Calculated properties

We ran r2SCAN+rVV10+SOC on Br2 Cs1 In1 (space group #166) and found that its electron effective mass is 0.47 m_e.